DFT results

At the r2SCAN+U level, orthorhombic Al₂VO₄ (Pma2) shows a bulk modulus B0 of 214 GPa.
According to r2SCAN+U+rVV10, hexagonal Cu₃FeRh₄O₉ (P6̄m2) has a stabilisation energy of the lowest-energy order found (collinear or non-collinear) with respect to the candidate's own magnetic order of 21.9 meV per magnetic atom.
According to PBEsol+DMFT at 600 K with a fixed double counting, paramagnetic, MnFeRu2 (Ama2) (double counting: fixed, bands: pbesol, kelvin: 600) has an Eg (DMFT, paramagnetic) of 0.0 eV, a DMFT mass enhancement of 2.21, a coefficient of the T-linear electronic heat capacity per formula unit in DMFT of 27.4 mJ/(mol K²), a largest PM-state long-lived site magnetic moment along one axis calculated with DMFT of 1.53 Bohr magnetons and a largest single-axis instantaneous local moment from dynamical mean-field theory of 2.65 Bohr magnetons.
According to r2SCANh, Rb2Ba5MgFe4W2O19 (P63mc) has a ρ of 6.11 g/cc and a ΔE vs. competing phases of 32 meV per atom.
At the DFT (r2SCAN) level, tetragonal TiReO₄ (I4₁md) shows a ΔHf of -2.4 eV/atom.
At the PBEsol+DMFT at 600 K, paramagnetic level, tetragonal MnCrTa₂N₂ (P4mm) (double counting: following, bands: pbesol, kelvin: 600) shows an Eg (DMFT, paramagnetic) of 0.0 eV, a DMFT mass enhancement of 2.48, a coefficient of the T-linear electronic heat capacity per formula unit in DMFT of 42.0 mJ/(mol K²), a long-time local moment from DMFT of 1.60 Bohr magnetons and an instantaneous local moment from dynamical mean-field theory of 2.41 Bohr magnetons.
At the DFT (r2SCAN) level, monoclinic Al₂N (Pc) shows a V/N of 12 A^3/atom.
At the a test of r2SCAN+U's magnetic order (no splitting calculated) level, monoclinic SrCoAs₂O₇ (P2₁/c) (remark: not an altermagnet, but too close in energy to one to be ranked) shows an average altermagnetic splitting ⟨ΔE⟩ from HSE06 of 0.000 eV.